Computed values

DFT-r2SCAN gives a BaPd(10-10) slab in P6₃/mmc an E_surf of 0.55 J m-2.
r²SCAN+rVV10 gives RbCuTeS₃ in P2₁3 a net magnetization of 0.00 μ_B/atom.